Computed values

* As₂Se₃ glass, reaction As-Se + HCl → As-Cl + H-Se of one molecule with one As-Se bond, pre-reaction complex at a representative 2.42 Å As–Se bond, attacked As coordinated by 3 Se, leaving Se by 2 As at 100° to that bond: r2SCAN+rVV10 (remark: a learned potential made the glass) Bader charge on As at the site of attack 0.53 e, partial charge (Bader) on the leaving Se -0.35 e, partial charge (Bader) on the molecule's Cl -0.43 e, Bader charge of the transferred hydrogen 0.32 e